Simulation summary

monoclinic Sr2Ta2O7 in C2/m, #12, (110) surface plane, d_slab = 5.6 Å; r2SCAN+D3(BJ); CBM depth below vacuum 2.3 eV
rhombohedral Ti2CSb in R-3m, #166, (11-20) surface plane, d_slab = 6.4 Å; DFT (r2SCAN); surface formation energy 1.7 J m-2